Simulation summary

Crystal	System	Method	Remark	Result
gaseous In(SiH3)2	name: bis(silyl)indium	r²SCAN-D4//ωB97X-D3(BJ)	not checked against measurements	vertical IE 6.97 eV; adiabatic ionization energy 6.15 eV; EA_vert 1.20 eV; electron affinity E(optimized neutral) − E(optimized anion) 1.94 eV; negative-ion vertical detachment energy 2.39 eV
gaseous Ni(CO)3(PMe3)	name: tricarbonyl(trimethylphosphine)nickel	r²SCAN-D4//ωB97X-D3(BJ)	not checked against measurements; the double hybrid and the other functionals disagree	vertical IE 7.70 eV; adiabatic ionization energy 7.46 eV
gaseous Ir(NH2)	name: amidoiridium	PBE0-D3(BJ)//ωB97X-D3(BJ)	not checked against measurements; not a one-electron transition, so may not be a spectrum's first strong band	vertical IE 7.95 eV
gaseous AlOF	name: fluorooxoaluminium	ωB97M-V//ωB97X-D3(BJ)	not checked against measurements	vertical IE 10.45 eV; adiabatic ionization energy 10.20 eV; EA_vert 1.08 eV; electron affinity E(optimized neutral) − E(optimized anion) 1.53 eV; negative-ion vertical detachment energy 2.24 eV